DFT results

At the WC level, a (10-10) surface slab of ScZr8 (about 7 Å thick ({11-20} on the underlying hexagonal axes), with Ta for the outermost Zr) shows a WF of 4.68 eV.